Calculated properties

Calculations on a Pt dopant on a C site in zinc-blende SiC (defect charge +2, concentration 1e20 cm⁻³, carrier-phonon scattering not included) with HSE06 (partly with r²SCAN force constants) + T-matrix and Boltzmann transport (remark: the same calculation in r2SCAN missed its lab check on dopants that give free carriers; the defect's scattering is probably a little low; from a small supercell, whose images affect the defect strongly) yield a lattice thermal conductivity κ_L at 300 K including only the force-constant perturbation of the defect of 292 W m⁻¹ K⁻¹.
Calculations on a Zn dopant on a Be site in α-BeO (direction-averaged, defect charge -2, carrier-phonon scattering not included) with r²SCAN + T-matrix and Boltzmann transport (remark: this method missed its lab check on dopants that give free carriers; the defect's scattering is probably a little low) yield a phononic thermal conductivity at 300 K with 1 × 10¹⁷ defects per cubic centimeter of 352 W m⁻¹ K⁻¹, a lattice thermal conductivity at 300 K for a defect concentration of 1 × 10¹⁸ cm⁻³ of 341 W m⁻¹ K⁻¹, a phonon contribution to the thermal conductivity at 300 K with 1 × 10¹⁹ defects per cm³ of 267 W m⁻¹ K⁻¹, a lattice thermal conductivity at 300 K for a defect concentration of 1 × 10²⁰ cm⁻³ of 105 W m⁻¹ K⁻¹ and a κ_ph (T = 300 K, n_def = 1 × 10²¹ cm⁻³) of 27.1 W m⁻¹ K⁻¹.
With PBEsol (partly with r²SCAN force constants) + T-matrix and Boltzmann transport, we obtain for an Er dopant on a Si site in β-Si3N4 (direction-averaged, defect charge -1, carrier-phonon scattering not included) (remark: the same calculation in r2SCAN missed its lab check on dopants that give free carriers; the defect's scattering is probably a little low; rough, as it's largely extrapolated to long waves; this method makes the pure crystal's conductivity far too high) a κ_ph (T = 300 K, n_def = 1 × 10²¹ cm⁻³) of 11.8 W m⁻¹ K⁻¹.
Calculations on a Fe dopant on an In site in zinc-blende InP (-1 charge state with 4 unpaired e⁻, excluding scattering by free carriers) with r²SCAN + T-matrix and Boltzmann transport (remark: this method missed its lab check on dopants that give free carriers; the defect's scattering is probably a little low; leaves out scattering by the defect's spin or reorientation) yield a phononic thermal conductivity at 300 K with 1 × 10¹⁷ defects per cubic centimeter of 64.1 W m⁻¹ K⁻¹, a lattice thermal conductivity at 300 K for a defect concentration of 1 × 10¹⁸ cm⁻³ of 63.4 W m⁻¹ K⁻¹, a phonon contribution to the thermal conductivity at 300 K with 1 × 10¹⁹ defects per cm³ of 57.5 W m⁻¹ K⁻¹, a lattice thermal conductivity at 300 K for a defect concentration of 1 × 10²⁰ cm⁻³ of 35.6 W m⁻¹ K⁻¹ and a κ_ph (T = 300 K, n_def = 1 × 10²¹ cm⁻³) of 14.8 W m⁻¹ K⁻¹.
With PBEsol (partly with r²SCAN force constants) + T-matrix and Boltzmann transport, we obtain for As at an interstitial site in sapphire (Al2O3) (charge state +3, free-carrier scattering neglected, defect concentration 1 × 10²⁰ cm⁻³, directionally averaged) (remark: the same calculation in r2SCAN missed its lab check on dopants that give free carriers; the defect's scattering is probably a little low) a k_L (T = 300 K, boundary scattering length 20 nm) of 8.92 W m⁻¹ K⁻¹, a k_L (T = 300 K, boundary scattering length 100 nm) of 13.3 W m⁻¹ K⁻¹ and a k_L (T = 300 K, boundary scattering length 1000 nm) of 19.6 W m⁻¹ K⁻¹.
With r²SCAN + T-matrix and Boltzmann transport, we obtain for a Li dopant on a Ga site in ZnInGaO4 (R3m, #160) (ordered cell, q = -2, no phonon-electron scattering, n_def = 1e20 cm⁻³, isotropic average) (remark: this method missed its lab check on dopants that give free carriers; the real, disordered material conducts heat much less well) a κ_L (300 K, defect mass perturbation only) of 23.9 W m⁻¹ K⁻¹.
With r²SCAN + T-matrix and Boltzmann transport, we obtain for a Zr dopant on a Hf site in monoclinic HfO2 (P2_1/c, #14) (uncharged defects at 1E20/cm3, mean over crystal directions) (remark: this method missed its lab check; the host's anharmonic force constants fit less well than usual) a k_L (T = 300 K, boundary scattering length 20 nm) of 5.23 W m⁻¹ K⁻¹, a k_L (T = 300 K, boundary scattering length 100 nm) of 8.15 W m⁻¹ K⁻¹ and a k_L (T = 300 K, boundary scattering length 1000 nm) of 11.3 W m⁻¹ K⁻¹.
With r²SCAN + T-matrix and Boltzmann transport, we obtain for a substitutional Ag dopant in diamond (C) (neutral charge state, spin magnetic moment 3 μ_B) (remark: this method missed its lab check; leaves out scattering by the defect's spin or reorientation; rough, as it's largely extrapolated to long waves) a κ_ph (T = 300 K, n_def = 1 × 10²¹ cm⁻³) of 118 W m⁻¹ K⁻¹.
With PBEsol (partly with r²SCAN force constants) + T-matrix and Boltzmann transport, we obtain for a Pb dopant on an Al site in wurtzite AlN (P6_3mc, #186) (charge state -1, free-carrier scattering neglected, defect concentration 1 × 10²⁰ cm⁻³, directionally averaged) (remark: the same calculation in r2SCAN missed its lab check on dopants that give free carriers; the defect's scattering is probably a little low) a lattice thermal conductivity κ_L at 300 K including only the force-constant perturbation of the defect of 126 W m⁻¹ K⁻¹.
Calculations on Zn at an interstitial site in wurtzite GaN (P6_3mc, #186) (charge state +2, free-carrier scattering neglected, defect concentration 1 × 10²⁰ cm⁻³, directionally averaged) with PBEsol (partly with r²SCAN force constants) + T-matrix and Boltzmann transport (remark: the same calculation in r2SCAN missed its lab check on dopants that give free carriers; the defect's scattering is probably a little low) yield a lattice thermal conductivity at 300 K with defect scattering from force-constant changes only (defect mass neglected) of 104 W m⁻¹ K⁻¹.
Calculations on a Na dopant on a Ga site in α-Ga2O3 (charge state -2, free-carrier scattering neglected, defect concentration 1 × 10²⁰ cm⁻³, directionally averaged) with HSE06 (partly with r²SCAN force constants) + T-matrix and Boltzmann transport (remark: the same calculation in r2SCAN missed its lab check on dopants that give free carriers; the defect's scattering is probably a little low) yield a lattice thermal conductivity κ_L at 300 K including only the force-constant perturbation of the defect of 13.5 W m⁻¹ K⁻¹.
With HSE06 (partly with r²SCAN force constants) + T-matrix and Boltzmann transport, we obtain for an As dopant on a P site in zinc-blende GaP (F-43m, #216) (1 × 10²⁰ neutral defects per cubic centimeter) (remark: the same calculation in r2SCAN missed its lab check) a κ_L (300 K, defect mass perturbation only) of 77.1 W m⁻¹ K⁻¹ and a lattice thermal conductivity κ_L at 300 K including only the force-constant perturbation of the defect of 111 W m⁻¹ K⁻¹.
Calculations on Mg at an interstitial site in Ge-I (defect charge +2, concentration 1e20 cm⁻³, carrier-phonon scattering not included) with HSE06 (partly with r²SCAN force constants) + T-matrix and Boltzmann transport (remark: the same calculation in r2SCAN missed its lab check on dopants that give free carriers) yield a lattice thermal conductivity at 300 K with defect scattering from force-constant changes only (defect mass neglected) of 54.0 W m⁻¹ K⁻¹.
Calculations on a Sb dopant on a P site in zinc-blende BP (F-43m, #216) (1 × 10²⁰ neutral defects per cubic centimeter) with PBEsol (partly with r²SCAN force constants) + T-matrix and Boltzmann transport (remark: the same calculation in r2SCAN missed its lab check) yield a κ_L (300 K, defect mass perturbation only) of 150 W m⁻¹ K⁻¹ and a lattice thermal conductivity κ_L at 300 K including only the force-constant perturbation of the defect of 406 W m⁻¹ K⁻¹.
With HSE06 (partly with r²SCAN force constants) + T-matrix and Boltzmann transport, we obtain for H at an interstitial site in zinc-blende Ge0.5Si0.5 (F-43m, #216) (ordered approximant, net defect charge +1 e, 1×10²⁶ defects/m³, e-ph scattering omitted) (remark: the same calculation in r2SCAN missed its lab check on dopants that give free carriers; the real, disordered material conducts heat much less well; rough, as an atom is too loosely held to be harmonic) a lattice thermal conductivity at 300 K with defect scattering from force-constant changes only (defect mass neglected) of 87.6 W m⁻¹ K⁻¹.
With r²SCAN + T-matrix and Boltzmann transport, we obtain for Te on Si's site in diamond cubic Si (Fd-3m) (charge +1, 1 unpaired electron, no free-carrier scattering) (remark: this method missed its lab check on dopants that give free carriers; leaves out scattering by the defect's spin or reorientation; sensitive to a small gap between the defect's levels) a phononic thermal conductivity at 300 K with 1 × 10¹⁷ defects per cubic centimeter of 164 W m⁻¹ K⁻¹, a lattice thermal conductivity at 300 K for a defect concentration of 1 × 10¹⁸ cm⁻³ of 155 W m⁻¹ K⁻¹, a phonon contribution to the thermal conductivity at 300 K with 1 × 10¹⁹ defects per cm³ of 123 W m⁻¹ K⁻¹ and a lattice thermal conductivity at 300 K for a defect concentration of 1 × 10²⁰ cm⁻³ of 60.9 W m⁻¹ K⁻¹.
With HSE06 (partly with r²SCAN force constants) + T-matrix and Boltzmann transport, we obtain for a C dopant on a Zr site in monoclinic ZrO2 (P2_1/c, #14) (neutral, C relaxed off the site, like an interstitial beside a vacancy, 1e20 defects/cm³, axes a < b < c) (remark: the same calculation in r2SCAN missed its lab check; the host's anharmonic force constants fit less well than usual) a κ_L along a at 300 K of 8.28 W m⁻¹ K⁻¹, a κ_L along b at 300 K of 9.56 W m⁻¹ K⁻¹ and a lattice thermal conductivity perpendicular to the ab plane at 300 K of 7.41 W m⁻¹ K⁻¹.
Calculations on Ga on B's site in cubic BAs (F-43m) (neutral) with PBEsol (partly with r²SCAN force constants) + T-matrix and Boltzmann transport (remark: the same calculation in r2SCAN missed its lab check) yield a phononic thermal conductivity at 300 K with 1 × 10¹⁷ defects per cubic centimeter of 1240 W m⁻¹ K⁻¹, a lattice thermal conductivity at 300 K for a defect concentration of 1 × 10¹⁸ cm⁻³ of 1090 W m⁻¹ K⁻¹, a phonon contribution to the thermal conductivity at 300 K with 1 × 10¹⁹ defects per cm³ of 570 W m⁻¹ K⁻¹, a lattice thermal conductivity at 300 K for a defect concentration of 1 × 10²⁰ cm⁻³ of 176 W m⁻¹ K⁻¹ and a κ_ph (T = 300 K, n_def = 1 × 10²¹ cm⁻³) of 61.3 W m⁻¹ K⁻¹.
Calculations on a Ga dopant on an In site in wurtzite InN (P6_3mc, #186) (uncharged defects at 1E20/cm3, mean over crystal directions) with PBEsol (partly with r²SCAN force constants) + T-matrix and Boltzmann transport (remark: the same calculation in r2SCAN missed its lab check; the host's gap nearly or wholly closes in this functional) yield a κ_L (300 K, defect mass perturbation only) of 84.5 W m⁻¹ K⁻¹ and a lattice thermal conductivity κ_L at 300 K including only the force-constant perturbation of the defect of 92.1 W m⁻¹ K⁻¹.